Simulation summary

In5GaP3Sb3 (P3m1), bismuth atom occupying an antimony lattice site (site 1 of 3), 1-in-9 replacement by DFT (r2SCAN) → substitution energy 0.49 eV
KIBr6 (P-1), neutral interstitial oxygen, 24-atom simulation cell by DFT (r2SCAN) → largest shift of a host atom 0.457 Å